First-principles data

| compound | symmetry | system | functional | remark | result |
|---|---|---|---|---|---|
| otherwise passivated Si(110):H surface | - | reaction AsH2* + H* → AsH* + H2(g) (elimination from an adsorbed fragment; the group's H leaves with the other site's H) at two bonded surface atoms (Si-AsH2 and Si-H), A_cell = 1.25 nm² | transition-state theory on rev-vdW-DF2//r2SCAN+rVV10 | not checked against measurements; a spin crossing wasn't calculated; its electronic state is in doubt | log10 of the rate constant of crossing the barrier in s⁻¹ (400 °C) 0.1; log10 of the rate constant of crossing the barrier in s⁻¹ (600 °C) 3.4; log10 of the rate constant of crossing the barrier in s⁻¹ (800 °C) 5.4; log10 of the rate constant of crossing the barrier in s⁻¹ (1000 °C) 6.8 |
| bare Ru(0001) | - | reaction Hhfac → C5HF6O2* + H* (by C-H scission; Hhfac = hexafluoroacetylacetone (enol)), 1.01 nm² cell, gas at 10 Pa | transition-state theory on rev-vdW-DF2//r2SCAN+rVV10 | this method missed its lab check on sticking probabilities | Arrhenius activation energy of the reaction from the adsorbed state (250 °C) 0.59 eV; log10 of the rate constant of the reaction from the adsorbed state in s⁻¹ (250 °C) 8.2; log10 of the reverse rate constant in s⁻¹ (250 °C) 6.9; log10 of the reaction probability per collision (250 °C) 0.0 |
| interstitial O in amorphous In-Ga-Zn oxide (In:Ga:Zn = 1:1:2) | - | at a site where it rests at charge 0 as a peroxide ion, with O bonded to Ga at 1.96 Å, Zn at 2.06 Å, and O bonded to Ga at 1.88 Å, Zn at 1.93 Å | HSE06 | a learned potential made the glass; not checked against measurements, and a related check on crystals missed; one site in one model | transition level above valence band (0/-2) 1.03 eV |
| OH-terminated amorphous SiO2 (4.1 OH nm⁻²) | - | reaction O-H* + Hf(NMe2)4 → O-Hf(NMe2)3* + HNMe2 (Hf(NMe2)4 = tetrakis(dimethylamido)hafnium) at a full inhibitor layer of butylphosphonic acid (bound by BuPO3H2 + OH* → PC4H10O3* + H2O; 3.4 per nm²), 1.45 nm² surface unit cell, gas-phase pressure of 10 Pa | transition-state theory on r2SCAN+rVV10 | not checked against measurements; from a constrained structure, not a true saddle; one patch of a glass that a learned potential made; the final products' energy is unknown; the slab has a lower form; with estimated vibrations | log10 of the net rate per site in s⁻¹, ignoring competing reactions (150 °C) -52.3; log10 of the net rate per site in s⁻¹, ignoring competing reactions (250 °C) -43.3; log10 of the net rate per site in s⁻¹, ignoring competing reactions (350 °C) -37.2 |
| gas-phase ion-pair formation e⁻ + SiBr(OMe)3 → SiBr(OMe)2⁻ + OCH3⁺ (rearranged) + e⁻ | - | - | r2SCAN-D4//ωB97X-D3(BJ) | not checked against measurements | thermochemical threshold energy at 0 K 10.29 eV |
| hydroxyl-terminated α-Al2O3(0001) at a bridging OH coverage of 15.3 nm⁻² | - | C atom (bonded to 2 O and C) of intact adsorbed CF3COOH, adsorbed at a surface density of 0.73 × 10¹⁴ per cm² | PBEsol ΔSCF on r2SCAN+rVV10 geometries | not checked against measurements; partly dissociated, with a bond stretched by over 18%; less sure, as electrons probably drifted into a level that the hole pulls down | core-level C 1s binding-energy shift (relative to C bonded to 2 O and C in gaseous CF3COOH) -2.84 eV |
| rutile TiO2 | P42/mnm | F on O's site next to F on O's site, charge +2, atom: O with 3 Ti at 1.82 to 2.02 Å, 3.9 Å from the defect | HSE06 ΔSCF on r2SCAN geometries | such values missed their lab check | core-level O 1s binding-energy shift (relative to the perfect crystal) 0.30 eV |
| amorphous HfO2 with 0.8 oxygen atoms per nm² of its clean surface exchanged for bromine at 2 Br per O | - | reaction O(surface) + 2 HBr(g) → 2 Br(surface) + H2O(g), 1.20 nm² slab cell | HSE06//r2SCAN+rVV10 | not checked against measurements; one patch of a glass that a learned potential made | mean reaction energy (from zero up to this coverage) -2.54 eV |